Calculated properties

Compound, System, Method, Remark, Result
single interstitial Be atom in a-TaN, "relaxed from the largest voids, mean over sites", PBEsol on r2SCAN geometries, the same calculation in r2SCAN missed its lab check; a learned potential made the glass; single hops understate the barrier to diffusion, smallest single-jump activation barrier 1.24 eV; E_sol at the TS of the minimum-barrier hop (vs. bulk Be) 0.61 eV
an extra Ir atom in amorphous Ta40W35Si25, "relaxed from the largest voids, mean over sites", r2SCAN, this method missed its lab check; a learned potential made the glass; other atoms move most in some hops; the glass settled further at some sites; single hops understate the barrier to diffusion, smallest single-jump activation barrier 1.27 eV; E_sol at the TS of the minimum-barrier hop (vs. bulk Ir) 0.80 eV
single interstitial W atom in a-Ru70Ta30, "relaxed from the largest voids, mean over sites", RPBE on r2SCAN geometries, the same calculation in r2SCAN missed its lab check; a learned potential made the glass; some hops end in hardly any well; single hops understate the barrier to diffusion, smallest single-jump activation barrier 1.86 eV
single interstitial Ir atom in a-WN, "relaxed from the largest voids, mean over sites", r2SCAN, this method missed its lab check; a learned potential made the glass; the glass settled further at some sites; other atoms move most in some hops; single hops understate the barrier to diffusion, smallest single-jump activation barrier 1.42 eV; E_sol at the TS of the minimum-barrier hop (vs. bulk Ir) 2.34 eV
an extra Ru atom in amorphous WSi2, "relaxed from the largest voids, mean over sites", PBEsol on r2SCAN geometries, the same calculation in r2SCAN missed its lab check; a learned potential made the glass; single hops understate the barrier to diffusion, smallest single-jump activation barrier 1.24 eV; E_sol at the TS of the minimum-barrier hop (vs. bulk Ru) -0.12 eV
single interstitial Al atom in a-W2C, "relaxed from the largest voids, mean over sites", r2SCAN, this method missed its lab check; a learned potential made the glass; the glass settled further at some sites; single hops understate the barrier to diffusion, smallest single-jump activation barrier 2.06 eV; E_sol at the TS of the minimum-barrier hop (vs. bulk Al) 2.35 eV
an extra Al atom in amorphous Ti47N33O20, "relaxed from the largest voids, mean over sites", PBEsol on r2SCAN geometries, the same calculation in r2SCAN missed its lab check; a learned potential made the glass; single hops understate the barrier to diffusion, smallest single-jump activation barrier 1.12 eV; E_sol at the TS of the minimum-barrier hop (vs. bulk Al) 0.98 eV
an extra Ru atom in amorphous MoN, "relaxed from the largest voids, mean over sites", PBEsol on r2SCAN geometries, the same calculation in r2SCAN missed its lab check; a learned potential made the glass; a lower path may be missing; single hops understate the barrier to diffusion, smallest single-jump activation barrier 1.54 eV; E_sol at the TS of the minimum-barrier hop (vs. bulk Ru) 2.23 eV
single interstitial Ru atom in a-TaC, "relaxed from the largest voids, mean over sites", RPBE on r2SCAN geometries, the same calculation in r2SCAN missed its lab check; a learned potential made the glass; the glass settled further at some sites; other atoms move most in some hops; single hops understate the barrier to diffusion, smallest single-jump activation barrier 1.27 eV; E_sol at the TS of the minimum-barrier hop (vs. bulk Ru) 1.09 eV
single interstitial La atom in a-Ti37Al27C36, "relaxed from the largest voids, mean over sites", RPBE on r2SCAN geometries, the same calculation in r2SCAN missed its lab check; a learned potential made the glass; single hops understate the barrier to diffusion, smallest single-jump activation barrier 1.68 eV; E_sol at the TS of the minimum-barrier hop (vs. bulk La) 2.07 eV
single interstitial Hg atom in a-Pd78Cu6Si16, "relaxed from the largest voids, mean over sites", r2SCAN, this method missed its lab check; a learned potential made the glass; single hops understate the barrier to diffusion, smallest single-jump activation barrier 0.70 eV
single interstitial La atom in a-WN, "relaxed from the largest voids, mean over sites", r2SCAN, this method missed its lab check; a learned potential made the glass; a lower path may be missing; other atoms move most in some hops; some hops end in hardly any well; single hops understate the barrier to diffusion, smallest single-jump activation barrier 3.04 eV; E_sol at the TS of the minimum-barrier hop (vs. bulk La) 1.56 eV